Task: estimate the r2SCAN+SOC result for conduction electrons in TlTmSe₂ [R3̄m].
Answer: maximum PF/τ at 300 K 16 ×10¹⁰ W/(m K² s), maximum PF/τ at 600 K 41 ×10¹⁰ W/(m K² s) and maximum PF/τ at 900 K 73 ×10¹⁰ W/(m K² s)

Q: What does r2SCAN meta-GGA give for Zn4Se3S [P-43m]?
A: The dE_g/dT due to thermal expansion at 300 K is -0.09 meV/K, the band gap shift due to zero-point lattice expansion is -19 meV and the thermal expansion contribution to the band gap renormalization at 300 K (including zero-point expansion) is -35 meV.

Task: estimate the r2SCAN meta-GGA result for BaHf(BO₃)₂ [R3̄c].
Answer: highest LO frequency of the IR-active modes 1405 cm⁻¹

Task: estimate the r2SCAN+rVV10 and r2SCAN result for BiSb₃Te₆ [R3̄m].
Answer: ν of the strongest IR band 59 cm⁻¹, intensity of the strongest infrared line 3339 km/mol, total IR intensity 7919 km/mol and highest LO frequency of the IR-active modes 160 cm⁻¹